Simulation summary

DD-r2SCANH with spin-orbit coupling gives Al2 Ge1 Se1 (space group I-42d, no. 122) a DD-r²SCANH Eg(min. direct) − Eg(fundamental) of 0.12 eV.
DD-RSH-CAM with spin-orbit coupling gives Al1 Lu1 O3 (space group Pnma, no. 62) a theoretical Eg^dir − Eg (DD-RSH-CAM) of 0.00 eV.
r2SCAN gives the (130) facet of Ag1 Ba1 Se3 Y1 (space group Cmcm, no. 63) a surface energy γ of 0.4 J/m².
r2SCAN gives the (001) facet of C2 Zr3 (space group Fddd, no. 70) a vacuum work function of 3.0 eV.
derived from HSE06, and from the study of doping limits (r2SCAN, against HSE06's band edges) predicts that open-framework Si (Si24) has a doping-limit window width of 3.30 eV.
PET-MAD, by classical dynamics predicts that O1 Zr3 (space group R-3c, no. 167) (temperature: 1200) has an average coefficient of linear thermal expansion between 300 K and 1200 K from MD simulations using a universal machine-learning potential of 9.5 ppm/K.
r2SCAN+rVV10 predicts that La5 Ru1 Te4 (space group I4/m, no. 87) has a magnetic moment per atom of 0.0 μB per atom.
r2SCAN+rVV10 gives Bi1 S6 Sb3 (space group P2_1/m, no. 11) a magnetic moment per atom of 0.0 μB per atom.
r2SCAN+rVV10 gives NaSn3As3 (space group Pmc21) an atomic volume of 28 Å³ per atom.
RPA, on RPBE's structures predicts that the (100) facet of N1 Ti1 (sites: 1) has a RPA adsorption energy of H of 0.29 eV, a RPA adsorption energy of N of 1.42 eV and a RPA adsorption energy difference ΔE_H* − ΔE_N* of -1.13 eV.
r2SCAN gives the (100) surface of LiPd3Si2 (space group P21/m) a vacuum work function of 3.5 eV.
r2SCAN+U predicts that Cs2 Mn3 S4 (space group Ibam, no. 72) has a ρ of 3.76 g/cc and a signed distance to the hull of all other phases (positive above) of -70 meV/atom. As measured, it has a density of 3.83 g/cm³ (orthorhombic, single crystal, pycnometry).
r2SCAN+rVV10 predicts that N2 O3 Ti3 (space group Cmcm, no. 63) has an E_f of -2.7 eV per atom.
r2SCAN predicts that Cu8 O40 Ti15 W1 (space group P1, no. 1) has an atomic volume of 11 Å³ per atom.
r2SCAN+U predicts that Mg3 Mo1 O6 (space group R3, no. 146) has a theoretical minimum vertical gap between the valence and conduction bands of 3.05 eV.
r2SCAN predicts that ScMgNi (space group P-62m) has an E_f of -0.2 eV per atom.